| formula | symmetry | case | functional | remark | cleavage energy [J/m²] |
|---|---|---|---|---|---|
| TiS3 | P2_1/m, No. 11 | nanosheet, 2-layer slab | rVV10 | - | 0.43 |
| 1T'-MoTe2 | - | nanosheet, 1-layer slab | PBE+D3(BJ) | - | 0.59 |
| BN | P-6m2, No. 187 | nanosheet, 2-layer slab | r2SCAN | doubtful: it includes the strain energy of another functional's geometry | 0.10 |
| W2MoS3Se3 | Cm, No. 8 | nanosheet, 2-layer slab | PBE+D3(BJ) | - | 0.56 |
| BiSbSeTe2 | P2/m, No. 10 | nanosheet, 1-layer slab | rev-vdW-DF2 | - | 0.34 |
| ZrTe5 | Cmcm, No. 63 | nanosheet, 1-layer slab | PET-MAD-S 1.6+D3(BJ) (machine-learned potential) | - | 0.29 |
| rhombohedral Sb2Se3 | - | nanosheet, 2-layer slab | SevenNet-l3i5+D3(BJ) (machine-learned potential) | - | 0.45 |
| PbSnI6 | R3, No. 146 | nanosheet, 1-layer slab | r²SCAN+D3(BJ) | - | 0.18 |
| 2H-SnS2 | - | nanosheet, 2-layer slab | r²SCAN+D3(BJ) | - | 0.29 |
| Hf3S4Se2 | Cm | sheet, 1 layer | PBE+D3(BJ) | - | 0.40 |
| 1T-TaSe2 | P-3m1, No. 164 | nanosheet, 3-layer slab | PBE+D3(BJ) | - | 0.64 |
| α-SnO | P4/nmm, No. 129 | nanosheet, 1-layer slab | PBE+D3(BJ) | - | 0.55 |
| tetradymite-type Sb2SeTe2 | - | nanosheet, 2-layer slab | PBE+D3(BJ) | - | 0.46 |
| SrSbSe3 | R-3, No. 148 | nanosheet, 2-layer slab | PBE+D3(BJ) | - | 0.27 |
| HfZrS4 | C2/m | sheet, 2 layers | MACE-MPA-0+D3(BJ) (machine-learned potential) | - | 0.40 |
| AgInCl4 | C2/m, No. 12 | nanosheet, 1-layer slab | PET-OMat-S+D3(BJ) (machine-learned potential) | - | 0.20 |
| Sn2PtS2Se4 | Cm | sheet, 2 layers | PET-OMAD-S+D3(BJ) (machine-learned potential) | - | 0.71 |
| ordered Zn0.75Cd0.25Cl2 | R-3m, No. 166 | nanosheet, 1-layer slab | rev-vdW-DF2 | - | 0.21 |
| 1T-PtSSe | - | nanosheet, 2-layer slab | PBE+D3(BJ) | - | 0.71 |
| MgSn3O4 | I4mm | sheet, 2 layers | rev-vdW-DF2 | - | 0.37 |
| GeSSe | P3m1, No. 156 | nanosheet, 3-layer slab | PBE+D3(BJ) | - | 0.38 |
| β-ZrNCl | - | nanosheet, 1-layer slab | optB88-vdW | - | 0.32 |
| InS | P63/mmc | sheet, 1 layer | PBE+D3(BJ) | - | 0.29 |
| Pd2TeSe3 | P21 | sheet, 2 layers | optB88-vdW | doubtful: it includes the strain energy of another functional's geometry | 0.50 |